Formula	Space group	Method	Refractive index	Birefringence	experiment
RbLuO2	I-42d	r²SCAN, of the electrons alone, at long wavelengths	1.720	0.016	-
monoclinic La2WO6	P2/c, #13	r²SCAN, of the electrons alone, at long wavelengths	2.138	0.099	-
tetragonal HgZn(SeCN)4	I-4, #82	r²SCAN, of the electrons alone, at long wavelengths	1.903	0.118	-
cubic Ba2Sr2Ti3GeO12	Pn-3m, #224	r²SCAN, of the electrons alone	2.310	0.008	-
Li2TiWO6	Pc	r²SCAN, of the electrons alone, at long wavelengths	2.235	0.243	-
orthorhombic RbNa3Mg4F12	Pmc2_1, #26	r²SCAN, of the electrons alone, at long wavelengths	1.400	0.004	-
cubic Ag3(SeO4)Cl	P-43m, #215	r²SCAN, of the electrons alone, at long wavelengths	2.018	0.000	-
cubic YAgS2	Fd-3m, #227	r²SCAN, of the electrons alone, at long wavelengths	2.581	0.000	-
cubic K2ScReO6	Fm-3m, #225	r²SCAN, of the electrons alone, at long wavelengths	2.252	0.000	-
ZrGeO4	P-421m	PBE, of the electrons alone	2.241	0.132	-
orthorhombic Ca2WO5	Pna2_1, #33	r²SCAN, of the electrons alone, at long wavelengths	2.024	0.080	-
CsCl-type AgBr	-	r²SCAN, of the electrons alone	2.414	0.000	AgBr (Fm-3m): refractive index = 2.2 (at 10000 nm)